Simulation summary

When Fr2PuCl6 [P-3m1] is calculated with r2SCAN+U, the other spins edge below the valence band top is 0.38 eV and the other spins edge above the conduction band bottom is 1.11 eV.

When SrRuZnGa2 intermetallic [#123] is calculated with r2SCAN meta-GGA, the width of hyperbolic range is 0.00 eV and the mean interband ε2 from 800 to 2500 nm is 2.1.

When LiTaTeO6 [R3] is calculated with r2SCAN meta-GGA, the electron mass (in the ab plane) is 0.67 m_e and the electron mass (along c) is 0.61 m_e.

When Zr3Ti13 [Amm2] is calculated with r2SCAN meta-GGA, the unscreened plasma energy of free electrons is 3.17 eV, the least unscreened plasma energy over polarisations is 3.03 eV, the lowest plasmon is 9.32 eV, the plasmonic quality −ε1/ε2 at 633 nm is 0.06, the sunlight absorbed by an opaque piece is 38 % and the daylight through a 10 nm film is 16 %.

We ran r2SCAN meta-GGA on F3MoO2Rb [#74] and found that its distance to the next valence band is 0.14 eV.

When TlPuVO6 [C2] is calculated with r2SCAN+U, the theoretical band gap is 1.75 eV.

When BKS2 [#167] is calculated with r2SCAN shifted to the HSE06 gap, the onset of direct absorption at 1 per μm is 4.01 eV, the theoretical onset above band gap is 0.25 eV, the onset of direct absorption at 10 per μm is 4.30 eV, the direct absorption at 589 nm is 0.00 per μm and the efficiency of an ideal solar cell 0.5 μm thick by direct absorption is 0.1 %.

We ran r2SCAN meta-GGA on Sc2Cu2Zn15 intermetallic [#166] and found that its bulk modulus is 103 GPa.